DFT (PBE) predicts that C2 N3 Zr5 [C2/m] has a DOS within ~0.2 eV of E_F of 0.272 states/eV per atom.

r2SCAN meta-GGA predicts that a (100)-oriented surface of orthorhombic PtSi [Pnma] (11.2-Å-thick slab) has a DOS within ~0.2 eV of E_F of 0.237 states/eV per atom.